r2SCAN meta-GGA predicts that Pa2N3H (space group C2/m) has an average Bader volume of Pa of 16.4 Å3, an average Bader volume of N of 13.0 Å3 and an average Bader volume of H of 7.4 Å3. r2SCAN meta-GGA gives tetragonal CeScO2Se (space group No. 99) an average Bader volume of Ce of 18.8 Å3, an average Bader volume of Sc of 9.8 Å3, an average Bader volume of O of 15.0 Å3 and an average Bader volume of Se of 36.8 Å3. r2SCAN meta-GGA predicts that orthorhombic CeBC (space group No. 19) has an average Bader volume of Ce of 19.4 Å3, an average Bader volume of B of 7.6 Å3 and an average Bader volume of C of 16.0 Å3. r²SCAN+rVV10 gives rhombohedral K2TlInBr6 (space group No. 146) an average Bader volume of K of 22.8 Å3, an average Bader volume of Tl of 31.5 Å3, an average Bader volume of In of 15.3 Å3 and an average Bader volume of Br of 41.9 Å3. r²SCAN+rVV10 predicts that monoclinic C6H12N2O6P2Zn2 (space group No. 14) has an average Bader volume of N of 8.6 Å3, an average Bader volume of H of 5.7 Å3, an average Bader volume of Zn of 11.1 Å3, an average Bader volume of C of 8.2 Å3, an average Bader volume of P of 3.4 Å3 and an average Bader volume of O of 17.3 Å3. r2SCAN meta-GGA gives tetragonal Ca2MnPd4Ge3 (space group No. 115) an average Bader volume of Ca of 13.8 Å3, an average Bader volume of Mn of 14.2 Å3, an average Bader volume of Pd of 22.0 Å3 and an average Bader volume of Ge of 19.2 Å3. r2SCAN meta-GGA predicts that Mg3Ir2Al7 (space group C2/c) has an average Bader volume of Mg of 6.6 Å3, an average Bader volume of Ir of 42.5 Å3 and an average Bader volume of Al of 15.7 Å3. r2SCAN meta-GGA gives orthorhombic Sc8Ru2Ag (space group No. 44) an average Bader volume of Sc of 13.7 Å3, an average Bader volume of Ru of 40.3 Å3 and an average Bader volume of Ag of 38.1 Å3. r2SCAN meta-GGA gives hexagonal HfMoP (space group No. 189) an average Bader volume of Hf of 12.9 Å3, an average Bader volume of Mo of 16.5 Å3 and an average Bader volume of P of 17.4 Å3. r²SCAN+rVV10 predicts that rhombohedral CsAtCl6 (space group No. 166) has an average Bader volume of Cs of 36.7 Å3, an average Bader volume of At of 18.0 Å3 and an average Bader volume of Cl of 33.2 Å3. r2SCAN meta-GGA gives orthorhombic CaAc2H8 (space group No. 71) an average Bader volume of Ca of 13.8 Å3, an average Bader volume of Ac of 23.1 Å3 and an average Bader volume of H of 10.2 Å3. r²SCAN+rVV10 gives monoclinic C12H18N4O6 (space group No. 14) an average Bader volume of C of 8.1 Å3, an average Bader volume of H of 5.9 Å3, an average Bader volume of O of 15.4 Å3 and an average Bader volume of N of 14.2 Å3.